Crystal  Space group  Functional  Result
SrPd₂Ge₂  I4/mmm, no. 139  r2SCAN meta-GGA  plasma frequency 5.31 eV; rms Fermi velocity 6.35 ×10⁵ m/s; resistivity times mean free path 11.5 ×10⁻¹⁶ Ω m²; lowest plasma frequency 5.25 eV; highest plasma frequency 5.45 eV; resistivity times mean free path along best axis 11.0 ×10⁻¹⁶ Ω m²
BaYSi₄  Pbam, no. 55  r2SCAN meta-GGA  bulk modulus 64 GPa
RaB₁₂H₁₂  P31c, no. 159  r²SCAN shifted to the HSE06 gap  onset of direct absorption at 1 per μm 7.28 eV; calculated onset above band gap 0.51 eV; onset of direct absorption at 10 per μm 7.42 eV; direct absorption at 589 nm 0.00 per μm; efficiency of an ideal solar cell 0.5 μm thick by direct absorption 0.0 %
MgAl₃  P6₃/mmc, no. 194  r2SCAN meta-GGA  absorption of a small sphere in water (400 to 700 nm) 2.9 μm²/μm³; absorption of a small sphere in water (700 to 1350 nm) 1.0 μm²/μm³
CeCm₄O₁₀  I4/mmm, no. 139  r2SCAN meta-GGA  permittivity at 633 nm (ε1) 5.3; permittivity at 633 nm (ε2) 2.9
YSc₂Al₂  Cmcm, no. 63  r2SCAN meta-GGA  electrons per atom (filled shells, Y 4d) 2.3; band centre from the Fermi level (filled shells, Y 4d) -1.70 eV; electrons per atom (filled shells, Sc 3d) 1.9; band centre from the Fermi level (filled shells, Sc 3d) -1.24 eV; electrons per atom (filled shells, Al 3p) 2.4; band centre from the Fermi level (filled shells, Al 3p) -2.23 eV
NiCoGaO4  P4122  r²SCAN+U  bulk over shear modulus 2.23; longitudinal sound speed 7.36 km/s; transverse sound speed 3.90 km/s; mean sound speed 4.36 km/s; Debye temperature 609 K; minimum lattice thermal conductivity 1.9 W/(m K)
Ag₂AuV₃S₆  P-62m, no. 189  r2SCAN meta-GGA  mean Bader charge (Ag) 0.35 e; mean Bader charge (Au) 0.06 e; mean Bader charge (V) 1.43 e; mean Bader charge (S) -0.84 e
Co2Ti3Sb(PO4)6  P1  r²SCAN+U  energy above hull 58 meV/atom; density 3.55 g/cm³; formation energy with spin-orbit coupling -2.485 eV/atom
RbTlPtF₆  P312, no. 149  r2SCAN meta-GGA  field gradient Vzz (Rb) 1.50 ×10²¹ V/m²; field gradient's asymmetry (Rb) 0.00; quadrupole coupling size (Rb) 4.83 MHz; highest NQR line (Rb) 2.41 MHz; field gradient Vzz (Tl) 11.7 ×10²¹ V/m²; field gradient's asymmetry (Tl) 0.00
Y₄NiAg  F-43m, no. 216  r2SCAN meta-GGA  mean Bader basin volume (Y) 20.7 Å³; mean Bader basin volume (Ni) 30.6 Å³; mean Bader basin volume (Ag) 32.6 Å³
Cs₂Rb₂HgP₂  R-3m, no. 166  r²SCAN+rVV10  electron density of states mass 0.31 m_e; effective density of conduction states at 300 K 4.4e+18 per cm³; distance to the next conduction band 1.05 eV; hole mass 2.8 m_e; hole density of states mass 6.5 m_e; effective density of valence states at 300 K 4.2e+20 per cm³
Pt₂RhO₆  C2/m, no. 12  r²SCAN+rVV10  volume 12 Å³ per atom
TiPd₅Zn₄  P4/mmm, no. 123  r2SCAN meta-GGA  elastic constant (C11) 247 GPa; elastic constant (C12) 97.5 GPa; elastic constant (C13) 145 GPa; elastic constant (C33) 194 GPa; elastic constant (C44) 86.9 GPa; elastic constant (C66) 54.6 GPa
Y₂Ru₃Ir  R-3m, no. 166  r2SCAN meta-GGA  calculated band gap with spin-orbit coupling 0.00 eV
C₁₀H₁₃NO₄  P-1, no. 2  r²SCAN+rVV10  electrons per atom (filled shells, N 2p) 3.8; band centre from the valence band top (filled shells, N 2p) -5.09 eV